{"formula": "Zr₅Li", "sg": "#123", "xc": "r2SCAN meta-GGA", "mean atomic volume [Å³/atom]": 22.5}